Cd2SiO4 (Imma) was studied in r2SCAN, where its bulk elastic modulus equals 159 GPa. Measurements on Cd2SiO4 (thenardite structure, Fddd) find a bulk modulus of 119.5 GPa (high-pressure structure refinement).
Within a thermal average over PBEsol's bands (fitted to HSE06's, with spin-orbit coupling), Mg2HgTe3 (Cc) is found to have an electron conductivity effective mass (HSE06) of 0.171 m_0.
Within r2SCAN, Na5Pd2Tl5 (10-14) (R-3m) (remark: perhaps lowered by a distortion) is found to have a surface energy of 0.44 J/m^2.
The (010) surface of CaZnSe2 (Pmn21) was studied in r²SCAN+rVV10, where its surface energy equals 0.53 J/m^2.
V4Ru5Zn (R-3m) was studied in r2SCAN, where its calculated density equals 9.68 g/cm³, its decomposition energy (negative if stable) equals 5 meV atom⁻¹, its atomisation energy per atom equals 5.52 eV atom⁻¹ and its density of states at the Fermi energy equals 0.75 per eV per atom.
Sc3SeS2 (P63/mmc) was studied in PBEsol, where its bulk elastic modulus equals 104 GPa.
In3SnO6 (R-3) was studied in r2SCAN, where its cutoff MFP giving half of the total lattice thermal conductivity at 300 K by the BTE with the r2SCAN meta-GGA equals 52.7 nm, its four-phonon scattering rate of heat-carrying phonons normalized to their total rate at 300 K (Boltzmann equation, r2SCAN functional) equals 5.4 % and its lattice thermal conductivity enhancement on isotopic purification at 300 K (r2SCAN) equals 0.13 %.
Within r²SCAN+rVV10, PaTaO5 (C2/c) is found to have a net magnetic moment μ of 0.00 Bohr magnetons per atom.
Sc4SbTe3 (I4/mmm) was studied in r²SCAN+rVV10, with independent particles, where its Im(ñ) of the film at 365 nm equals 1.46 and its n_film(365 nm) equals 2.73.
Within r²SCANh, ZnInGaO4 (R3m) is found to have a net magnetic moment μ of 0.00 Bohr magnetons per atom.
Within r²SCAN+rVV10, Hg2Cd2ZnSe5 (C2) is found to have a bulk elastic modulus of 56 GPa.
LaNi5Ge2 (1 0 1) (Immm) (spin-unpolarized) was studied in r2SCAN, where its WF equals 4.19 eV.